{"compound": "Sc₄As₃Te", "space_group": "Cmmm", "method": "MS1", "ΔH_f [eV/atom]": -1.41}
{"compound": "Zr₄C₅", "space_group": "I4/m", "system": "on the lattice of Ti4C5", "method": "HSE06", "D(E) averaged from about 0.2 eV below to about 0.2 eV above E_F [states/eV per atom]": 0.258}
{"compound": "Ga₂AlN₂P", "space_group": "Imm2", "system": "+1% biaxial strain in the (100) plane", "method": "WC", "calculated band gap [eV]": 0.00}
{"compound": "Sr2GaBiO6", "space_group": "C2/m", "method": "HSE06", "calculated band gap [eV]": 1.81}
{"compound": "Rh₂PdZn₃", "space_group": "P4/mmm", "system": "+0.5% biaxial strain in the (100) plane", "method": "PBEsol+DMFT", "largest local d moment surviving at long times in the paramagnet [μB]": 0.072, "largest instantaneous d-shell moment m_inst [μB]": 1.043, "quasiparticle mass enhancement factor m*/m_b": 1.131}
{"compound": "RhAu2Zn3", "space_group": "P4/mmm", "method": "r²SCAN+SOC", "atomic volume [Å^3/atom]": 14.8}
{"compound": "LuInB₂O₆", "space_group": "R3̄", "method": "r2SCAN", "static relative permittivity": 10.6}
{"compound": "MgCd₂S₃", "space_group": "P3̄m1", "method": "WC", "calculated minimum direct band gap [eV]": 1.341}